First-principles data

| Formula | Functional | Remark | σ(E<sub>m</sub>) for long-range migration from the deepest site, over samples, q = +1 [eV] |
|---|---|---|---|
| a-Ga-Zn-O (Ga:Zn = 1:1) containing an H_i defect | HISS | a learned potential made the glass; the activation energy is too high, to judge by measurements | 0.16 |
| H_i defect in amorphous In-Ga-Zn oxide, cation ratio In:Ga:Zn = 5:1:3 | HISS | a learned potential made the glass; the activation energy is too high, to judge by measurements | 0.21 |